First-principles data

DD-PBE0 on HSE06 geometries run on beta-silicon nitride, titanium–vacancy defect pair (Ti_Si–V_N), charge 0, spin 1/2, on the N site with 3 Si at a mean 1.73 Å, about Cs symmetry, nucleus: N with 3 Si at 1.73 to 1.75 Å, 3.51 Å from the atom with the most spin, mean of 2 alike finished: ¹⁴N isotropic hyperfine coupling constant = 4.79 MHz, ¹⁴N dipolar HFCC A_dip (A∥ = A_iso + 2A_dip) = 1.07 MHz, ¹⁴N NQCC = -2.40 MHz, net unpaired spin inside the atomic Voronoi polyhedron = 0.019 electrons